Calculations on a Ge dopant on an O site (Ge_O) (next to 2 Mg and 2 Mo) in majindeite (Mg2Mo3O8) (1/16 substitution) with DFT-r2SCAN (remark: doubtful: the cell's symmetry or starting geometry may have kept it from a lower structure) yield a substitutional energy of 6.31 eV.

With DFT-HSE06, we obtain for In substituting for Si (site 8 of 8) in Hf3W2Ti3Si8 (Pm) (1 in 16) a substitutional energy of 1.54 eV.

With DFT-r2SCAN, we obtain for a Pt dopant on a Sn site (Pt_Sn) in kesterite copper zinc tin selenide (I-4, #82) (1/5 substitution) a substitutional energy of 1.74 eV.

With optPBE-vdW, we obtain for a Hf dopant on a La site (Hf_La) in rhombohedral LaZnSbS (R-3m, #166) (1/8 substitution) a substitutional energy of 2.59 eV.

With PET-OMAD-S (machine-learned potential), we obtain for In substituting for Y (next to 2 B and 4 Se) in Y5BSe4 (I4/m) (1 in 15) a substitutional energy of 3.60 eV.

Calculations on Sb substituting for Bi (12-fold site) in Ba2GaBi5 (I4mm) (1 in 20) with DFT-HSE06 (remark: doubtful: it includes the strain energy of another functional's geometry) yield a substitutional energy of -0.44 eV.

Calculations on Rh substituting for Hf in 1T-HfS2 (P-3m1) (1 in 9) with DFT (LDA) (remark: doubtful: it includes the strain energy of another functional's geometry) yield a substitutional energy of 4.42 eV.

With DFT-r2SCAN, we obtain for a Rb dopant on a Cs site (Rb_Cs) in tetragonal CsZn4As3 (P4/mmm, #123) (1/4 substitution) a substitutional energy of 0.13 eV.

Calculations on a Ga dopant on a Si site (Ga_Si) in tetragonal CaRuPtSi2 (I-4m2, #119) (1/10 substitution) with DFT-HSE06 (remark: doubtful: it includes the strain energy of another functional's geometry) yield a substitutional energy of 0.63 eV.

Calculations on a Pt dopant on a Ti site (Pt_Ti) in Ti2GaC MAX phase (P6_3/mmc, #194) (1/16 substitution) with OFR2 (remark: doubtful: it includes the strain energy of another functional's geometry) yield a substitutional energy of 2.22 eV.

Calculations on a Ga dopant on a Si site (Ga_Si) (9-fold site) in hexagonal LaPd6Si4 (P-6m2, #187) (1/12 substitution) with PET-OMat-S (machine-learned potential) yield a substitutional energy of 0.10 eV.

With BEEF-vdW, we obtain for Bi substituting for Sb in famatinite Cu3SbS4 (I-42m) (1 in 4) a substitutional energy of 0.16 eV.

Calculations on a Sb dopant on a Te site (Sb_Te) in trigonal caesium tellurite (Cs2TeO3) (P3, #143) (1/6 substitution) with DFT-r2SCAN yield a substitutional energy of 0.86 eV.

With DFT-r2SCAN, we obtain for a Ni dopant on a Pd site (Ni_Pd) in hexagonal Y2PdAs2 (P6_3mc, #186) (1/8 substitution) a substitutional energy of 0.35 eV.

Calculations on P substituting for S (next to 3 Cu and 1 Ge) in Cu2GeS3 (Imm2) (1 in 15) with r2SCAN+D3(BJ)-ATM (remark: doubtful: it includes the strain energy of another functional's geometry) yield a substitutional energy of 1.16 eV.

Calculations on N substituting for O (next to 1 Ga and 3 Sn) in CuSn2GaO4 (C2/m) (1 in 16) with DFT-r2SCAN yield a substitutional energy of 3.41 eV.

With DFT-PBEsol, we obtain for Bi substituting for Sn (next to 6 Ag and 6 Sn) in Pd4Ag5Sn3 (P3m1) (1 in 12) (remark: doubtful) a substitutional energy of 0.41 eV.

With rVV10, we obtain for a vanadium dopant on a Bi site (next to 3 S) in trigonal Bi3Te2S (P-3m1, #164) (1/18 substitution) a substitutional energy of 0.13 eV.

With DFT-r2SCAN, we obtain for a S dopant on a Se site (S_Se) (site 1 of 2) in rhombohedral Pd3NiSe6 (R3, #146) (1/24 substitution) a substitutional energy of 0.05 eV.

Calculations on a Sn dopant on an In site (Sn_In) (next to 1 N) in monoclinic In3AlN2As2 (Cm, #8) (1/12 substitution) with DFT-r2SCAN yield a substitutional energy of 0.39 eV.

With DFT-HSE06, we obtain for a Zn dopant on an Al site (Zn_Al) in tetragonal V2Ir3Al (P4/mmm, #123) (1/4 substitution) a substitutional energy of 1.57 eV.

Calculations on a Cd dopant on a Ga site (Cd_Ga) in chalcopyrite silver selenogallate (1/10 substitution) with DFT (LDA) (remark: doubtful: it includes the strain energy of another functional's geometry) yield a substitutional energy of 0.88 eV.

With PET-MAD-S 1.6 (machine-learned potential), we obtain for a F dopant on a N site (F_N) in delta′-dititanium nitride (1/10 substitution) a substitutional energy of 1.16 eV.

Calculations on a Ti dopant on a Ta site (Ti_Ta) in tetragonal TaVRh6 (P4/mmm, #123) (1/4 substitution) with PET-OMat-S (machine-learned potential) yield a substitutional energy of -0.23 eV.